DFT results

Task: estimate the PBEsol ΔSCF on r2SCAN+rVV10 geometries result for an Al atom (bonded to 3 O, and to O of the surface) of intact adsorbed Al(OiPr)3 on hydroxylated α-Al2O3(0001) surface with 15.3 bridging OH groups per nm² (surface coverage 0.73 nm⁻²) (remark: not checked against measurements).
Answer: core-level Al 2p3/2 binding-energy shift (relative to Al bonded to 3 O in gaseous Al(OiPr)3) -1.63 eV

Task: estimate the HSE06 ΔSCF on r2SCAN+rVV10 geometries result for a surface Al atom (bonded to 3 N and F; 1.8 Å below the adsorbate-free surface's top heavy atom; one of 2 alike) beside intact adsorbed HBr on AlN (0001) face with adsorbed fluorine (F/top-layer Al atomic ratio = 0.75) (surface coverage 1.00 nm⁻²) (remark: its lab check passed, but had no case like this; the slab has an unscreened polarization field; the slab's own field lowers the top's lines by roughly 0.55 eV against the substrate's; at best metastable, as a reacted form is lower; a bond of the surface opens).
Answer: Al 2p3/2 relative binding energy (substrate line set to zero) 0.93 eV

Q: What does r2SCAN ΔSCF on r2SCAN+rVV10 geometries give for an Al atom (in AlCl2; bonded to 2 Cl, and to 3 O of the surface) of the adsorbed product of the step O-H* + AlCl3 → O-AlCl2* + HCl on hydroxylated (001) face of monoclinic-phase ZrO2 bearing 7.5 bridging OH groups per square nanometer (surface coverage 0.93 nm⁻²) (remark: not checked against measurements; the product may have lower forms)?
A: The Al 2p3/2 XPS peak shift in binding energy, referenced to Al with 3 bonded Cl neighbours in AlCl3 vapour is -3.46 eV, the Al 2p3/2 CLS in the initial-state approximation, relative to Al bonded to 3 Cl in an isolated AlCl3 molecule is -2.11 eV and the electronic relaxation part of the aluminum 2p3/2 XPS shift, referenced to Al attached to 3 Cl in AlCl3 vapour is -1.35 eV.

Task: estimate the r2SCAN ΔSCF on r2SCAN+rVV10 geometries result for an Al atom (bonded to O and 2 C, and to Ge of the surface) of intact adsorbed AlMe2(OiPr) on clean (100) surface of germanium with p(2×2) ordering of buckled dimers (surface coverage 0.78 nm⁻²) (remark: not checked against measurements).
Answer: Al 2p3/2 core-level binding energy shift ΔEB referenced to Al bonded to O and 2 C in the free Al(CH3)2(OiPr) molecule -1.83 eV, initial-state part of the Al 2p3/2 shift (relative to Al bonded to O and 2 C in gaseous AlMe2(OiPr)) 0.42 eV and final-state relaxation contribution to the Al 2p3/2 core-level shift, referenced to Al bonded to O and 2 C in the free AlMe2(OiPr) molecule -2.25 eV

Q: What does HSE06 ΔSCF on r2SCAN+rVV10 geometries give for an Al atom (bonded to O and 2 C, and to As of the surface) of intact adsorbed AlMe2(OiPr) on clean GaAs(110) (surface coverage 0.74 nm⁻²) (remark: not checked against measurements)?
A: The Al 2p3/2 core-level binding energy shift ΔEB referenced to Al bonded to O and 2 C in the free Al(CH3)2(OiPr) molecule is -1.41 eV.